Computed values

| Compound | System | Method | Remark | Result |
|---|---|---|---|---|
| pristine TiN (100) facet | surface Ti atom (bonded to 5 N, and to C of the adsorbate; 0.1 Å below the adsorbate-free surface's top heavy atom; one of 4 alike) beside reacted CF (split into C (on N and Ti) and F (on Ti)), θ = 0.86 nm⁻² | r2SCAN+rVV10 | other products may be lower | shortest bond length Ti-N 2.06 Å; longest bond length Ti-N 2.17 Å; bond length Ti-C (to the adsorbate) 2.44 Å |
| hydroxylated (-111) face of monoclinic-phase ZrO2 bearing 4.5 bridging OH groups per square nanometer | Ti atom (bonded to 4 N, and to O of the surface) of intact adsorbed Ti(NMe2)4, θ = 0.75 nm⁻² | r2SCAN+rVV10 | a bond of the surface opens | shortest bond length Ti-N 1.94 Å; longest bond length Ti-N 2.05 Å; bond length Ti-O (to the surface) 2.42 Å; height above the adsorbate-free surface's top heavy atom 1.5 Å |